DFT results

Task: estimate the r2SCAN result for Mg₂Sc₂Sn₂O₉ (P-3c1, trigonal).
Answer: shear elastic modulus 83 GPa and elastic modulus 213 GPa

Task: estimate the r2SCAN result for a (021)-oriented ZrTi₂N surface (Cmmm, orthorhombic).
Answer: work function 3.39 eV

Task: estimate the r²SCAN+rVV10 result for AcSe2 (P21/c).
Answer: cell volume per atom 28.4 Å³/atom

Q: What does r2SCAN give for Heusler YAu₂In?
A: The shear elastic modulus is 24 GPa and the elastic modulus is 67 GPa.

Task: estimate the HSEsol result for Ti₇Sn₁₆TeO₄₈ (Cmmm, orthorhombic).
Answer: E_form -2.14 eV atom⁻¹

Q: What does r2SCAN give for a (10-11)-oriented surface of tantalum nitride (TaN) (P6₃/mmc, hexagonal)?
A: The surface energy γ is 2.51 J/m^2.

Q: What does r2SCAN give for the (101) surface of rammelsbergite (NiAs2) (Pnnm)?
A: The Ead (intact H₂S, r2SCAN) is -0.12 eV.

Task: estimate the r2SCAN result for Ti₁₀Cd₂PbB₁₆ (P3m1, trigonal).
Answer: calculated density 5.94 g/cm³, E_compound − E_competing phases 17 meV per atom, E_coh 6.13 eV atom⁻¹ and electronic density of states at the Fermi level N(EF) 0.22 per eV per atom

Task: estimate the r²SCAN+rVV10 result for NiFeZr₈Ru₇Te₈ (F-43m, cubic).
Answer: calculated density 8.71 g/cm³, E_compound − E_competing phases 119 meV per atom and E_coh 5.66 eV atom⁻¹

Task: estimate the HSE06 result for BaLaScO₄ (Pnma, orthorhombic).
Answer: calculated bandgap 4.77 eV

Q: What does r²SCAN+rVV10 give for AgAl5Te2Se6 (C2)?
A: The magnetic moment is 0.00 μB/atom.

Q: What does r2SCAN give for ordered Zr₀.₂₅Ti₀.₇₅Ru (Im-3m, cubic)?
A: The magnetic moment is 0.00 μB/atom.